| compound | symmetry | system | theory | remark | result |
|---|---|---|---|---|---|
| SrMgSn2Al | I-4m2, #119 | - | PBEsol | - | softest optical mode frequency at q = 0 (negative if unstable) 54.46 cm-1; phonon-limited basal-plane resistivity at 300 K 53.86 μΩ cm; c-axis ρe-ph at 300 K 18.90 μΩ cm; electron-phonon coupling constant λ 0.517; mean free path le of conduction electrons at 300 K 6.847 nm |
| Hf2V2CN3 | Cmmm | - | PET-OMat-S (machine-learned potential) | - | bulk modulus 242 GPa |
| YZn4Ag | F-43m | - | PBEsol | - | softest optical mode frequency at q = 0 (negative if unstable) 68.41 cm-1 |
| FeSi-type RuSi | - | -3% biaxial strain in the (111) plane | PBEsol | - | E(ε) − E(0) 36.29 meV per atom; average of the two in-plane principal stresses (tension taken as positive) -15.43 GPa |
| Zr2Se | P4/nmm, #129 | - | PBEsol | - | room-temperature resistivity 83 μΩ cm |
| MoPt2-type VPt2 | Immm | - | rev-vdW-DF2 | - | computed band gap 0.0 eV |
| CsRbGeCl4 | I4mm, #107 | - | PET-MAD-S 1.6 (machine-learned potential) | without LO-TO splitting | highest-frequency Γ mode without LO–TO splitting 201 cm-1 |
| TaV4 | I4/m, #87 | - | PET-MAD-S 1.6 (machine-learned potential) | - | E_f 0.0 eV/atom |
| ZnSbP | P3m1, #156 | - | r²SCAN+rVV10 | - | softest optical mode frequency at q = 0 (negative if unstable) 75.59 cm-1 |
| MgScCu2 | P63/mmc, #194 | - | LDA | - | E_f -0.2 eV/atom |
| Cs3H2F | Immm, #71 | -0.75% biaxial strain in the (001) plane | r²SCAN | - | V/N 30 Å3/atom |
| ScPdCuGe2 | I-4m2, #119 | - | r²SCAN+SOC | - | average DOS within approximately ±0.2 eV of the Fermi level 0.337 states/eV per atom |
| Zn2LaInSi | I4mm, #107 | - | PBEsol | - | softest optical mode frequency at q = 0 (negative if unstable) 19.02 cm-1 |
| BaMnGa2Ge | P4/mmm | - | WC | - | E_f -0.4 eV/atom |
| BaAuCuGe2 | I-4m2 | - | SCAN+rVV10 | - | E_f -0.5 eV/atom |
| Cs3Rb5Se4 | Pm, #6 | - | SCAN | - | electron effective mass m* 0.30 m₀ |